Simulation summary

amorphous In-Ga-Zn oxide (In:Ga:Zn = 2:1:1), In atom (bonded to 6 O; 2.66 Å from the defect) at interstitial H (charge +1; as a hydroxyl; nearest metals Zn at 2.4 Å, Ga at 2.5 Å, In at 2.6 Å, In at 2.7 Å and In at 2.7 Å) by HSE06 on r2SCAN geometries (remark: such values missed their lab check, which had only other elements; a learned potential made the glass) => ¹¹⁵In quadrupolar coupling constant C_Q 213 MHz
melt-quenched amorphous InGaZnO₄ (quench rate 3 K/ps), In atom (bonded to 6 O; 3.67 Å from the defect) at an O vacancy (charge +2; the missing O was bonded to 1 In and 2 Ga; nearest metals Ga at 2.2 Å, In at 2.5 Å, Ga at 2.7 Å, Ga at 3.2 Å and In at 3.7 Å) by LAK on r2SCAN geometries (remark: such values missed their lab check, which had only other elements; a learned potential made the glass; includes a lasting rearrangement of the glass) => ¹¹⁵In quadrupolar coupling constant C_Q -187 MHz
amorphous indium gallium oxide with an atomic In:Ga ratio of 2:1, In atom (bonded to 5 O and 1 H; to 6 O without the defect; 2.33 Å from the defect) at an O vacancy holding two H (charge +2; as one H on metal and a hydroxyl; the missing O was bonded to 4 In; nearest metals In at 2.1 Å, In at 2.2 Å, In at 2.3 Å, In at 2.6 Å and In at 3.6 Å) by r2SCAN (remark: such values missed their lab check, which had only other elements; a learned potential made the glass) => ¹¹⁵In quadrupolar coupling constant C_Q 228 MHz, EFG tensor asymmetry 0.84
amorphous indium zinc oxide with an atomic In:Zn ratio of 5:1, In atom (bonded to 6 O at 2.11 to 2.29 Å), undefected host, quenched structure no. 2 by HSE06 on r2SCAN geometries (remark: such values missed their lab check, which had only other elements; a learned potential made the glass) => ¹¹⁵In quadrupolar coupling constant C_Q -151 MHz
amorphous In-Ga-Zn-O (In:Ga:Zn = 3:1:1), In atom (bonded to 6 O; to 5 O without the defect; 2.73 Å from the defect) at interstitial H (charge -1; as a hydroxyl; nearest metals In at 2.7 Å, In at 2.7 Å, In at 3.0 Å, In at 3.3 Å and In at 3.5 Å) by HSE06 on r2SCAN geometries (remark: such values missed their lab check, which had only other elements; a learned potential made the glass; it may ionize in a larger cell; metals trap two of the electrons, and in HSE06 such forms are almost never as stable as charge +1; the sign means little, as η is near 1) => ¹¹⁵In quadrupolar coupling constant C_Q 246 MHz
amorphous In-Ga-Zn oxide (In:Ga:Zn = 5:1:3), In atom (bonded to 4 O at 2.03 to 2.12 Å), defect-free, quenched sample 2 by HSE06 on r2SCAN geometries (remark: such values missed their lab check, which had only other elements; a learned potential made the glass) => ¹¹⁵In quadrupolar coupling constant C_Q -287 MHz
amorphous In-Ga-Zn-O (In:Ga:Zn = 4:1:1), In atom (bonded to 5 O; to 6 O without the defect; 2.56 Å from the defect) at an O vacancy holding one H (charge -1; as H on metal; the missing O was bonded to 3 In and 1 Ga; nearest metals In at 2.2 Å, In at 2.2 Å, Ga at 2.6 Å, In at 2.9 Å and In at 3.0 Å) by LAK on r2SCAN geometries (remark: such values missed their lab check, which had only other elements; a learned potential made the glass; metals trap two of the electrons, and in HSE06 such forms are almost never as stable as charge +1; includes a lasting rearrangement of the glass; the sign means little, as η is near 1) => ¹¹⁵In quadrupolar coupling constant C_Q -183 MHz
amorphous In-Ga-Zn-O (In:Ga:Zn = 1:1:2), In atom (bonded to 5 O; 3.27 Å from the defect) at interstitial H (charge -1; as H on metal; nearest metals Zn at 1.5 Å, In at 2.0 Å, In at 3.3 Å, Zn at 3.6 Å and In at 3.7 Å) by HSE06 on r2SCAN geometries (remark: such values missed their lab check, which had only other elements; a learned potential made the glass; usually not the lowest form at this charge; includes a lasting rearrangement of the glass; the sign means little, as η is near 1) => ¹¹⁵In quadrupolar coupling constant C_Q 130 MHz
amorphous In-Ga-Zn-O (In:Ga:Zn = 2:1:2), In atom (bonded to 4 O at 2.02 to 2.17 Å), undefected host, quenched structure no. 2 by r2SCAN with semicore states (remark: such values missed their lab check, which had only other elements; a learned potential made the glass) => ¹¹⁵In quadrupolar coupling constant C_Q 377 MHz
amorphous In-Ga oxide (In:Ga = 1:2), In atom (bonded to 6 O at 2.04 to 2.40 Å), defect-free, quenched sample 2 by HSE06 on r2SCAN geometries (remark: such values missed their lab check, which had only other elements; a learned potential made the glass) => ¹¹⁵In quadrupolar coupling constant C_Q -303 MHz
amorphous In₂O₃, In atom (bonded to 5 O at 2.05 to 2.23 Å), undefected host, quenched structure no. 3 by LAK on r2SCAN geometries (remark: such values missed their lab check, which had only other elements; a learned potential made the glass) => ¹¹⁵In quadrupolar coupling constant C_Q 118 MHz
amorphous In-Ga oxide (In:Ga = 1:1), In atom (bonded to 6 O; to 5 O without the defect; 2.72 Å from the defect) at interstitial H (charge +1; as a hydroxyl; nearest metals In at 2.7 Å, In at 2.7 Å, In at 2.7 Å, Ga at 3.0 Å and In at 3.3 Å) by LAK on r2SCAN geometries (remark: such values missed their lab check, which had only other elements; a learned potential made the glass; the sign means little, as η is near 1) => ¹¹⁵In quadrupolar coupling constant C_Q 169 MHz